Computed values

[HSE06 hybrid DFT] C13H11N3O2 (Cc): calculated band gap = 2.19 eV
[HSE06 hybrid DFT] C2H14Mn2N2O10P2 (P1): calculated band gap = 5.21 eV
[HSE06 hybrid DFT] ordered Cs0.5K0.5CaSb (P4mm): calculated band gap = 2.13 eV
[HSE06 hybrid DFT] K2PuO2F4 (C2/m): calculated band gap = 3.94 eV